Calculations on the scandium copper oxide ScCu₇O₁₂ (space group No. 204) with SG4 yield a density of states within about 0.4 eV of the Fermi level of 0.431 states/eV per atom.
With r²SCAN, we obtain for the Hf-Fe-Al compound HfFe₄Al₈ (space group No. 139) (at a pressure of 5 GPa) a density of states within about 0.4 eV of the Fermi level of 0.416 states/eV per atom, a spin polarisation near the Fermi level of -23.88 % and a largest spin moment on one atom of 1.748 μB.
Calculations on anticotunnite Mg₂Si (+0.8% uniaxial deformation along [001]) with HSE06 yield a density of states within about 0.4 eV of the Fermi level of 0.133 states/eV per atom.
With BEEF-vdW, we obtain for the indium titanium tin oxide In₃TiSn₂O₆ (space group No. 15) a density of states within about 0.4 eV of the Fermi level of 0.218 states/eV per atom.